DFT results

At the r²SCAN on r²SCAN+rVV10 geometries level, a surface Ru atom (bonded to 9 Ru, and to Br of the adsorbate; 1.2 Å below the adsorbate-free surface's top heavy atom; one of 3 alike) beside intact adsorbed SiBr4 on Ru(0001) surface with a 1/4 ML p(2×2) oxygen adlayer in hcp hollow sites (0.99 nm⁻² coverage) (remark: at best metastable, as a reacted form is lower) shows an initial-state Bader charge of Ru (no core hole) of 0.04 e and a Bader charge on core-ionised Ru, counting the hole's positive charge of -0.24 e.
According to r2SCAN, Ru diffusion by exchange with a vacancy in RhSi (rhodium silicide) (Pnma, #62) (replacing rhodium, paired with a rhodium vacancy, b the shortest and c the longest axis) has a Bader charge of Ru in the lowest-energy configuration of -0.80 e, a Ru magnetic moment in the lowest-energy configuration of 0 Bohr magnetons, a ground-state relaxation volume of -3.9 Å3, a minimum Ru-Si distance in the ground state of 2.40 angstrom and a minimum Ru-Rh distance in the ground state of 2.92 angstrom.
According to r2SCAN, an additional ruthenium atom in the amorphous TeO2 matrix (total cell charge +1, mean over cells of the lowest-energy site) (remark: a learned potential made the glass) has a Bader charge on the Ru atom of 1.27 e and a N↑ − N↓ of 1 Bohr magnetons.
According to r2SCAN, an additional ruthenium atom in the amorphous GeO2 matrix (total cell charge +3, mean over cells of the lowest-energy site) (remark: a learned potential made the glass) has a Bader charge on the Ru atom of 1.59 e and a N↑ − N↓ of 2 Bohr magnetons.
According to r2SCAN, an additional ruthenium atom in the amorphous SrTiO3 matrix (total cell charge +2, mean over cells of the lowest-energy site) (remark: a learned potential made the glass) has a Bader charge on the Ru atom of 1.08 e and a N↑ − N↓ of 1 Bohr magnetons.